Computed values

When TiZn6Rh (Fm-3m) is calculated with r2SCAN (remark: doubtful), the density of states N(E) averaged over approximately EF ± 0.2 eV is 0.551 states/eV per atom.

When Bi3AuNi (P2_1/m, no. 11) (shear strain of +6.75% between the [010] and [001] directions) is calculated with HISS, the density of states N(E) averaged over approximately EF ± 0.2 eV is 0.342 states/eV per atom, the ΔE vs. the undeformed cell is 3.724 meV/atom and the shearing stress (τ) is 0.772 GPa.

When AlGa2N2P (P3m1, no. 156) ((11-20) biaxial strain, ε = +2%) is calculated with LAK, the density of states N(E) averaged over approximately EF ± 0.2 eV is 0.046 states/eV per atom.

When RhZr2Mg (P4mm, no. 99) (at p = 1.5 GPa) is calculated with HISS, the density of states N(E) averaged over approximately EF ± 0.2 eV is 0.373 states/eV per atom and the ⟨vF⟩ is 4.838 10⁵ m/s.

We ran LDA+U+SOC on half-Heusler BiPtEr ((001) biaxial strain, ε = +2%) (remark: doubtful: the cells may be in different spin or electronic states, so their differences needn't come from the stated change) and found that its density of states N(E) averaged over approximately EF ± 0.2 eV is 0.862 states/eV per atom and its largest orbital moment magnitude on any atom is 4.494 Bohr magnetons.

We ran r2SCAN-L on YGe3 (Cmcm, no. 63) (+2.4% (010) biaxial strain, out-of-plane dimension fixed) and found that its density of states N(E) averaged over approximately EF ± 0.2 eV is 0.334 states/eV per atom.

When Ti3Mn (Immm) (at 4.5 GPa) is calculated with r2SCAN+rVV10, the density of states N(E) averaged over approximately EF ± 0.2 eV is 0.722 states/eV per atom and the ⟨vF⟩ is 3.128 10⁵ m/s.

When PdCoAs (F-43m, no. 216) is calculated with r2SCAN (remark: doubtful: a missing or small moment may come from starting with too little spin, or none), the density of states N(E) averaged over approximately EF ± 0.2 eV is 0.789 states/eV per atom and the ⟨vF⟩ is 3.099 10⁵ m/s.

We ran HSE06 on In4Cu (Pm-3m, no. 221) (remark: doubtful) and found that its density of states N(E) averaged over approximately EF ± 0.2 eV is 0.359 states/eV per atom.

When Al2NiRu2Ti (Cmmm, no. 65) (constrained to the TiRu2RhAl2 lattice) is calculated with r2SCAN, the density of states N(E) averaged over approximately EF ± 0.2 eV is 0.238 states/eV per atom.

We ran BEEF-vdW on Pt2Te (P6_3/mmc, no. 194) (+1.5% axial strain in the [1-100] direction) and found that its density of states N(E) averaged over approximately EF ± 0.2 eV is 0.498 states/eV per atom.

We ran HSE06 on PdCo8 (I4/mmm) (+1% biaxial strain in the (001) plane) (remark: doubtful: it relaxed to a cell whose proportions differ from the given one's by over 8%) and found that its density of states N(E) averaged over approximately EF ± 0.2 eV is 0.238 states/eV per atom, its near-EF spin polarization is -27.80 %, its largest atomic spin magnetic moment is 2.220 Bohr magnetons, its ΔE vs. the undeformed cell is 0.963 meV/atom and its average of the two in-plane principal stresses (tension taken as positive) is 1.165 GPa.

When La2PSe (P4/mmm, no. 123) is calculated with r2SCAN, the density of states N(E) averaged over approximately EF ± 0.2 eV is 0.378 states/eV per atom, the ⟨vF⟩ is 6.826 10⁵ m/s, the Drude ħω_p (rms average over x, y and z) is 4.185 eV, the ab-plane unscreened plasma frequency is 4.176 eV, the ωp ∥ c is 4.202 eV and the direction-averaged ρλ is 20.33 10⁻¹⁶ Ω m².

When AgSb3 (P4/mmm, no. 123) (constrained to the AgIn3 lattice) is calculated with SG4, the density of states N(E) averaged over approximately EF ± 0.2 eV is 0.523 states/eV per atom and the ⟨vF⟩ is 8.743 10⁵ m/s.

We ran r2SCAN on BaAgSn (P4/nmm) and found that its density of states N(E) averaged over approximately EF ± 0.2 eV is 0.650 states/eV per atom, its Drude ħω_p (rms average over x, y and z) is 3.222 eV, its ab-plane unscreened plasma frequency is 3.909 eV, its ωp ∥ c is 0.770 eV, its direction-averaged ρλ is 22.79 10⁻¹⁶ Ω m² and its in-plane ρλ product is 15.50 10⁻¹⁶ Ω m².

We ran PBEsol on HfNb2TaN4 (Pmm2, no. 25) and found that its density of states N(E) averaged over approximately EF ± 0.2 eV is 0.383 states/eV per atom, its G_VRH is 208.5 GPa, its Young's modulus E in the Hill approximation is 513.6 GPa, its Poisson's ratio (Voigt–Reuss–Hill average) is 0.231, its aggregate compressional wave velocity VP is 7.213 km/s and its transverse wave speed cT in a polycrystalline solid is 4.264 km/s.

When FeMn5 (P-62m, no. 189) (shear strain of +2.25% between the [11-20] and [1-100] directions) is calculated with LAK, the density of states N(E) averaged over approximately EF ± 0.2 eV is 1.180 states/eV per atom.

We ran TM on InGaAsSb (P21/m) and found that its density of states N(E) averaged over approximately EF ± 0.2 eV is 0.396 states/eV per atom.

When Al3CuSc2 (Cm, no. 8) (constrained to the Y2CuAl3 lattice) is calculated with r2SCAN+SOC, the density of states N(E) averaged over approximately EF ± 0.2 eV is 0.667 states/eV per atom.

We ran r2SCAN on CrMn2Ga (Fm-3m) (remark: doubtful: the run may have ended in a false, metastable or unconverged electronic or spin state) and found that its density of states N(E) averaged over approximately EF ± 0.2 eV is 0.890 states/eV per atom, its ⟨vF⟩ is 3.746 10⁵ m/s, its near-EF spin polarization is -40.36 % and its largest atomic spin magnetic moment is 3.929 Bohr magnetons.

When Tl4SbPBi2 (I-4) is calculated with MVS, the density of states N(E) averaged over approximately EF ± 0.2 eV is 0.028 states/eV per atom.

We ran LAK on TaW (Cmme) and found that its density of states N(E) averaged over approximately EF ± 0.2 eV is 0.680 states/eV per atom and its ⟨vF⟩ is 5.867 10⁵ m/s.

When 1T-niobium diselenide (-0.75% axial strain in the [1-100] direction) is calculated with vdW-DF-cx, the density of states N(E) averaged over approximately EF ± 0.2 eV is 0.586 states/eV per atom, the ⟨vF⟩ is 4.742 10⁵ m/s, the ΔE vs. the undeformed cell is 0.420 meV/atom and the σ_uniaxial (tensile > 0) is -0.941 GPa.

When AgCuGa2 (Pmm2) is calculated with PBEsol, the density of states N(E) averaged over approximately EF ± 0.2 eV is 0.260 states/eV per atom, the ⟨vF⟩ is 8.767 10⁵ m/s, the G_VRH is 18.75 GPa, the Young's modulus E in the Hill approximation is 52.94 GPa, the Drude ħω_p (rms average over x, y and z) is 7.007 eV and the direction-averaged ρλ is 10.71 10⁻¹⁶ Ω m².

We ran HSE06 on indium suboxide (P6_3mc, no. 186) (constrained to the Sc2O lattice) and found that its density of states N(E) averaged over approximately EF ± 0.2 eV is 0.253 states/eV per atom.

We ran r2SCAN+SOC on orthorhombic platinum silicide (-1% axial strain in the [001] direction) and found that its density of states N(E) averaged over approximately EF ± 0.2 eV is 0.226 states/eV per atom, its ΔE vs. the undeformed cell is 0.989 meV/atom and its σ_uniaxial (tensile > 0) is -2.175 GPa.

When Zr2N2Te (P63/mmc) (+1% biaxial strain in the (0001) plane) is calculated with HSE06, the density of states N(E) averaged over approximately EF ± 0.2 eV is 0.040 states/eV per atom, the ΔE vs. the undeformed cell is 2.954 meV/atom and the average of the two in-plane principal stresses (tension taken as positive) is 2.854 GPa.

When HfTa2AsP2 (Amm2, no. 38) is calculated with HSE06, the density of states N(E) averaged over approximately EF ± 0.2 eV is 0.457 states/eV per atom.

We ran HSE06 on Zn3Mg (P63/mmc) (on the lattice of Zn3Al) (remark: doubtful: the k-mesh, or the interpolation on it, may be too coarse) and found that its density of states N(E) averaged over approximately EF ± 0.2 eV is 0.234 states/eV per atom.

When IrPdGe (P6_3mc, no. 186) is calculated with MS1, the density of states N(E) averaged over approximately EF ± 0.2 eV is 0.407 states/eV per atom.

When Pd2CaPAs (I4mm, no. 107) is calculated with r2SCAN-L, the density of states N(E) averaged over approximately EF ± 0.2 eV is 0.402 states/eV per atom.

When V2SiMoC4 (P3m1) is calculated with LDA, the density of states N(E) averaged over approximately EF ± 0.2 eV is 0.520 states/eV per atom.